{"formula": "Ag8Ir(BC4N4)7(CN)4", "sg": "P1", "xc": "DFT-r2SCAN", "G [GPa]": 3, "Young's modulus [GPa]": 7}
{"formula": "Pb16PdZr12Ti3O48", "sg": "P1", "xc": "DFT-r2SCAN", "remark": "with spin-orbit coupling", "E_hull (compound itself excluded from the hull) [meV/atom]": 52}